crystal  space group  theory  result
AgCuS  Cmcm  r2SCAN meta-GGA  mean Bader atomic volume of silver 21.1 Å³; mean Bader atomic volume of copper 13.5 Å³; mean Bader atomic volume of sulfur 20.4 Å³
AgCoF5  C2/c  r2SCAN+U  occupation n_4d per Ag atom 9.3; mean energy of the filled silver 4d states measured from the valence band edge -2.26 eV; occupation n_3d per Co atom 6.6; mean energy of the filled cobalt 3d states measured from the valence band edge -5.03 eV; occupation n_2p per F atom 5.7; mean energy of the filled fluorine 2p states measured from the valence band edge -3.17 eV
Mg<sub>7</sub>Bi<sub>3</sub>N<sub>2</sub>  Cmmm  r2SCAN+rVV10  real part of the relative permittivity at 633 nm 11; dielectric loss factor ε″ at 633 nm wavelength 5.1
MoSi  Cmcm  r2SCAN meta-GGA  average imaginary part of the interband relative permittivity (800–2500 nm) 22
ZrRh  Cmcm  r2SCAN meta-GGA  modulus of rigidity 55.3 GPa; Young's modulus E 150 GPa; Poisson's coefficient ν 0.36; density 8.92 g/cc; bulk modulus (K) 173 GPa; universal anisotropy 0.66
μ-Nb6Co7  R-3m  r2SCAN meta-GGA  stiffness matrix element C<sub>11</sub> 329 GPa; stiffness matrix element C<sub>12</sub> 140 GPa; stiffness matrix element C<sub>13</sub> 136 GPa; stiffness matrix element C<sub>33</sub> 314 GPa; stiffness matrix element C<sub>44</sub> 62.7 GPa; stiffness matrix element C<sub>14</sub> 6.1 GPa
KHfON  Pca21  HSE06 hybrid DFT  calculated direct band gap 4.30 eV; calculated band gap with SOC 4.30 eV; calculated direct gap E<sub>g</sub>,dir with spin-orbit coupling included 4.30 eV
EuAg<sub>2</sub>Zn<sub>3</sub>  P6/mmm  r2SCAN meta-GGA  europium 5d density of states at the Fermi energy per eV per europium atom 0.96; europium 4f density of states at the Fermi energy per eV per europium atom 0.77; silver 4d density of states at the Fermi energy per eV per silver atom 0.045; zinc 3d density of states at the Fermi energy per eV per zinc atom 0.007
OsSbTe  P2<sub>1</sub>/c  r2SCAN meta-GGA  principal component of the electric field gradient at the antimony site 33.8 ×10²¹ V/m²; EFG asymmetry (Sb) 0.26; Sb quadrupolar coupling constant C<sub>Q</sub> (absolute value) 443 MHz; highest ν<sub>NQR</sub>(Sb) 131 MHz; principal component of the electric field gradient at the tellurium site -11.5 ×10²¹ V/m²; EFG asymmetry (Te) 0.96
Ce<sub>4</sub>ThO<sub>9</sub>  I-4  r2SCAN+U  saturation magnetization 0.11 T; spin polarization ratio at the Fermi level 100 %
RbAc<sub>5</sub>Se<sub>8</sub>  I-4  r2SCAN+rVV10  occupation n_4p per Rb atom 6.0; mean energy of the filled rubidium 4p states measured from the valence band edge -9.81 eV; occupation n_6d per Ac atom 1.8; occupation n_5f per Ac atom 0.5; mean energy of the filled actinium 5f states measured from the valence band edge -2.57 eV; occupation n_4p per Se atom 4.6
C24H28LiN8PrS4  I-4  r2SCAN+rVV10  occupation n_1s per H atom 0.6; mean energy of the filled hydrogen 1s states measured from the valence band edge -5.47 eV; occupation n_3p per S atom 4.4; mean energy of the filled sulfur 3p states measured from the valence band edge -1.36 eV
MgScInS<sub>4</sub>  Imma  r2SCAN meta-GGA  mean atomic volume 22 Å^3/atom
La4CS3  P2/c  r2SCAN meta-GGA  width of the energy range where the principal components of Re ε differ in sign 0.00 eV; average imaginary part of the interband relative permittivity (800–2500 nm) 6.5
Ti<sub>2</sub>Nb<sub>3</sub>Zn<sub>2</sub>  C2/m  r2SCAN meta-GGA  Drude plasma frequency 3.53 eV; RMS Fermi velocity 2.99 ×10⁵ m/s; interconnect figure of merit ρλ 13.2 ×10⁻¹⁶ Ω m²; minimum plasma frequency 2.95 eV; maximum plasma frequency 4.26 eV; ρλ along the most favorable axis 9.61 ×10⁻¹⁶ Ω m²
YMg<sub>8</sub>Zn<sub>4</sub>  I4/mmm  r2SCAN meta-GGA  modulus of rigidity 41.4 GPa; Young's modulus E 98.7 GPa; Poisson's coefficient ν 0.19; density 3.53 g/cc; bulk modulus (K) 53.7 GPa; universal anisotropy 0.07
RbK5Br6  No. 12  r2SCAN+rVV10  first-neighbor distance r(K–Br) 3.23 angstrom; first-neighbor distance r(Rb–Br) 3.36 angstrom
Zr<sub>2</sub>RhIr<sub>3</sub>Si<sub>4</sub>  P-4m2  r2SCAN meta-GGA  occupation n_4d per Zr atom 2.9; E<sub>F</sub>-referenced center of mass of the occupied Zr 4d partial DOS -2.47 eV; occupation n_4d per Rh atom 8.4; E<sub>F</sub>-referenced center of mass of the occupied Rh 4d partial DOS -3.45 eV; occupation n_5d per Ir atom 8.1; E<sub>F</sub>-referenced center of mass of the occupied Ir 5d partial DOS -3.81 eV
Ti9In3C2  P-3m1  r2SCAN meta-GGA  magnetization M 0.5 μ_B/atom
K2Ac2US6  C2/m  r2SCAN+rVV10  calculated direct band gap 0.85 eV; calculated band gap with SOC 0.75 eV
BaMgSi  Pnma  r2SCAN meta-GGA  effective electron mass in the b direction 0.44 m0; m<sub>e</sub>*[100] 0.71 m0; electron effective mass along the c axis 0.79 m0
Sc4InN2S  P-6m2  r2SCAN meta-GGA  Im ε<sub>inter</sub> at ħω = 0.5 eV 19; Im ε<sub>inter</sub> at ħω = 0.75 eV 14; Im ε<sub>inter</sub> at ħω = 1 eV 14; Im ε<sub>inter</sub> at ħω = 1.25 eV 14; Im ε<sub>inter</sub> at ħω = 1.5 eV 9.7; Im ε<sub>inter</sub> at ħω = 2 eV 9.4
PtSc6O12  R-3  HSE06 hybrid DFT  calculated direct band gap 0.85 eV
SrLaPt2As2  P-3m1  r2SCAN meta-GGA  mean Bader effective charge Q<sub>B</sub> of Sr 1.46 e; mean Bader effective charge Q<sub>B</sub> of La 1.73 e; mean Bader effective charge Q<sub>B</sub> of Pt -0.98 e; mean Bader effective charge Q<sub>B</sub> of As -0.61 e